Computed values

CdSiBr6 in #148 / DFT-r2SCAN / density ρ: 4.716 g/cm³ / average nearest-neighbor distance: 2.471 Å / lattice parameter a: 6.527 Å / lattice parameter c: 17.75 Å / mean distance between the Br site and its first-shell neighbors: 2.422 Å
MgZn2S2Te in #44 / DFT-r2SCAN / conduction-band effective mass: 0.20 mₑ